Au5Cu4Al [P4/mmm], Hg substituting for Au (next to 2 Au and 8 Cu), 1 in 20 / r2SCAN+SOC / density of states within about 0.4 eV of the Fermi level 0.280 states/eV per atom